r2SCAN+rVV10 run on layered hexagonal (held flat) ZnO with Sr on 8.33% of the cation sites, stress-free, one quasi-random Zn44Sr4O48 cell (remark: not checked against measurements) finished: E − Ewz = 118.3 meV per formula unit
transition-state theory on rev-vdW-DF2//r2SCAN+rVV10 run on Ru (0001), bare, MoCl5 adsorbed on a full inhibitor layer of (dimethylamino)trimethylsilane (bound by SiMe3(NMe2) → SiC5H14N* + ½ H2; 1.9 per nm²), 1.57 nm² cell (remark: not checked against measurements; the inhibitors move aside, over an unknown barrier; with estimated vibrations) finished: Arrhenius desorption activation energy of the intact molecule at 400 °C = 4.42 eV, lg(k_des/s⁻¹), molecular desorption, T = 250 °C = -24.0, lg(k_des/s⁻¹), molecular desorption, T = 400 °C = -14.5, lg(k_des/s⁻¹), molecular desorption, T = 550 °C = -8.5
DFT-r2SCAN run on alpha-quartz silica, silicon-site boron next to silicon-site boron, in its lowest form at each charge (remark: the supercell may bias an open shell's anisotropy; not checked against measurements) finished: strain derivative of the defect formation energy, dE_f/dε, for biaxial tension in the (001) plane, q = -1, EF at the VBM = 86 meV/%, minimum ∂E_form/∂ε over orientations, uniaxial tension along [100] with lateral relaxation, charge state -1, Fermi level at Ev = 21 meV/%, maximum strain derivative of the defect formation energy over orientations, uniaxial tension along [100], charge state -1, Fermi level at the VBM = 50 meV/%
r2SCAN ΔSCF on r2SCAN+rVV10 geometries run on bare (110)-oriented molybdenum surface, C atom (bonded to 2 H, C and Zn, and to Mo of the surface) of intact adsorbed ZnEt2, coverage 0.89 per nm² (remark: not checked against measurements; at best metastable, as a reacted form is lower) finished: core-level C 1s binding-energy shift (relative to C bonded to 2 H, C and Zn in gaseous ZnEt2, after adding the adsorbate-free surface's work function) = -1.05 eV, initial-state part of the C 1s shift (relative to C bonded to 2 H, C and Zn in gaseous ZnEt2, after adding the adsorbate-free surface's work function) = 1.67 eV, final-state (screening) part of the C 1s shift (relative to C bonded to 2 H, C and Zn in gaseous ZnEt2, after adding the adsorbate-free surface's work function) = -2.72 eV